SiMe3(OEt) adsorbed on amorphous SiO2 with 4.1 F per nm², not dissociated, surface concentration 0.69E14 cm-2
functional: ωB97M-V//r2SCAN+rVV10
remark: not checked against measurements; one small patch, and a learned potential made the glass; the surface is metastable, as it has a lower form
adsorption energy, defined as E(adsorbate/surface) − E(surface) − E(free adsorbate): -0.73 eV